Computed values

| compound | case | method | remark | molecular ΔE$_{ads}$ (negative for binding) [eV] |
|---|---|---|---|---|
| hydroxylated monoclinic ZrO2(-111), with 4.5 bridging OH per nm² | pyridine adsorbed, 1.33 nm² cell | rev-vdW-DF2//r2SCAN+rVV10 | not checked against measurements; includes a rearrangement of the surface | -1.13 |
| clean Ru(0001) | HfI4 adsorbed, simulation cell cross-section 1.01 nm² | RPBE//r2SCAN+rVV10 | not checked against measurements | -2.22 |
| bare Mo(110) | bis(ethylbenzene)molybdenum adsorbed on a full inhibitor layer of 3-hexyne (bound by hexyne → C6H9* + ½ H2; 3.3 per nm²), less one molecule per cell,, 1.54 nm² cell | r2SCAN+rVV10 | not checked against measurements; a structure isn't fully relaxed | -0.85 |
| clean W(110) | bis(ethylbenzene)molybdenum adsorbed on a full inhibitor layer of acetylacetone (enol) (bound by Hacac → C5H7O2* + ½ H2; 2.7 per nm²), less one molecule per cell,, simulation cell cross-section 1.48 nm² | r2SCAN+rVV10 | not checked against measurements | -1.03 |
| methylated a-SiO$_{2}$ representing SiOCH, with surface densities of 2.8 nm⁻² for Si-CH$_{3}$ and 1.4 nm⁻² for OH | H2 adsorbed on a full inhibitor layer of butylphosphonic acid (bound by BuPO3H2 + OH* → PC4H10O3* + H2O; 0.7 per nm²), simulation cell cross-section 1.45 nm² | r2SCAN+rVV10 | this method missed its lab check on layers' densities and losses; one patch of a glass that a learned potential made; the slab may have a lower form | -0.09 |
| amorphous HfO2 with 6.7 OH per nm² | H2O adsorbed on a full inhibitor layer of aniline (bound by aniline + OH* → C6H6N* + H2O; 4.2 per nm²), 1.19 nm² cell | optB88-vdW//r2SCAN+rVV10 | r2SCAN+rVV10 missed its lab check on layers' densities and losses; one patch of a glass that a learned potential made | -0.95 |
| non-crystalline InGaZnO$_{4}$ with 6.9 surface OH groups per square nanometer | tetrakis(dimethylamido)hafnium adsorbed on a full inhibitor layer of butanethiol (bound by BuSH + OH* → C4H9S* + H2O; 5.2 per nm²), less one molecule per cell,, simulation cell cross-section 1.16 nm² | HSE06-D3(BJ)//r2SCAN+rVV10 | not checked against measurements; one patch of a glass that a learned potential made; the slab has a lower form | -0.63 |
| Si(100)-(2×1), with one H on each dimer atom | SiCl4 adsorbed, 1.18 nm² cell | rev-vdW-DF2//r2SCAN+rVV10 | not checked against measurements | -0.30 |
| amorphous Al2O3 with 7.2 OH per nm² | bis(cyclopentadienyl)dimethylhafnium adsorbed, 1.11 nm² cell | optB88-vdW//r2SCAN+rVV10 | not checked against measurements; includes a surface proton's move; one patch of a glass that a learned potential made; the slab has a lower form | -1.11 |
| Cu$_{2}$O(100) model of the Cu native oxide, with 5.6 bridging OH sites per nm² | WCl5 adsorbed, simulation cell cross-section 1.43 nm² | r2SCAN+rVV10 | not checked against measurements; a lower, reacted state exists; an electron probably moves on adsorption; includes a rearrangement of the surface | -2.32 |
| clean Cu(111) | MoCl5 adsorbed on a full inhibitor layer of acetylacetone (enol) (bound by Hacac → C5H7O2* + ½ H2; 2.7 per nm²), simulation cell cross-section 1.48 nm² | optB88-vdW//r2SCAN+rVV10 | not checked against measurements; the inhibitors move aside, over an unknown barrier | -3.10 |
| amorphous MoO$_{3}$ with 4.1 × 10¹⁴ OH/cm² (model of Mo native oxide) | MoO2Br2 adsorbed, simulation cell cross-section 1.46 nm² | optB88-vdW//r2SCAN+rVV10 | not checked against measurements; one patch of a glass that a learned potential made | -0.99 |
| a-Si$_{3}$N$_{4}$ slab terminated by NH$_{2}$ (4.3 nm⁻²) and NH (4.3 nm⁻²) | 1-octanethiol adsorbed, simulation cell cross-section 2.33 nm² | r2SCAN+rVV10 | not checked against measurements; one patch of a glass that a learned potential made; the slab has a lower form | -1.03 |
| clean Pt(111) | aniline adsorbed, simulation cell cross-section 1.07 nm² | optB88-vdW//r2SCAN+rVV10 | not checked against measurements; its electronic state is in doubt | -2.00 |
| pristine TiN(100) | H2O adsorbed on a full inhibitor layer of aniline (bound by aniline → C6H6N* + ½ H2; 4.5 per nm²), simulation cell cross-section 1.78 nm² | r2SCAN+rVV10 | this method missed its lab check on layers' densities and losses | -1.31 |